r2SCAN ΔSCF on r2SCAN+rVV10 geometries run on bare, unpassivated (110) RuAl, surface Ru atom (bonded to 6 Al and 4 Ru, and to 2 C of the adsorbate; 0.1 Å above the adsorbate-free surface's top heavy atom; one of 2 alike) beside intact adsorbed HfCp(NMe2)3, 1.00 nm⁻² coverage (remark: its lab check passed, but had no case like this; partly dissociated, with a bond stretched by over 18%; at best metastable, as a reacted form is lower) finished: XPS chemical shift of Ru 3d5/2 from the substrate component = 0.25 eV, initial-state contribution to the Ru 3d5/2 core-level shift relative to the substrate peak = 0.19 eV, screening component of the substrate-referenced ruthenium 3d5/2 binding-energy shift = 0.06 eV